According to r²SCAN+rVV10, amorphous Ta65Al27Ti8 oxide (remark: a learned potential made the glass; this method failed its lab check; its conductivities tend to be low) has a harmonic Allen-Feldman heat conductivity at 300 K of 0.723 W/m·K and a thermal diffusivity α at 300 K of 0.319 mm²/s.
At the r²SCAN+rVV10 level, amorphous Ge–Se (16 at.% Ge and 84 at.% Se) (remark: a learned potential made the glass; this method failed its lab check; its conductivities tend to be low) shows a harmonic Allen-Feldman heat conductivity at 300 K of 0.130 W/m·K and a thermal diffusivity α at 300 K of 0.102 mm²/s.
According to r²SCAN+rVV10, amorphous Zr55Si37La8 oxynitride with 21% N (remark: a learned potential made the glass; this method failed its lab check; its conductivities tend to be low) has a harmonic Allen-Feldman heat conductivity at 300 K of 0.846 W/m·K and a thermal diffusivity α at 300 K of 0.374 mm²/s.
According to r²SCAN+rVV10, amorphous LaZrAlHfOx (La:Zr:Al:Hf = 30:29:24:17) (remark: a learned potential made the glass; this method failed its lab check; its conductivities tend to be low) has a harmonic Allen-Feldman heat conductivity at 300 K of 0.818 W/m·K and a thermal diffusivity α at 300 K of 0.351 mm²/s.